Computed values

the gas-phase abstraction ScBr3 + GeH3 → ScBr2 + GeH3Br / ωB97X-D3(BJ) / length of the new germanium–bromine bond in the second reaction product 2.30 Å / Ge–Br Mayer bond order in the second product (new bond) 1.01 / net charge on Ge in the second product from Hirshfeld population analysis 0.30 e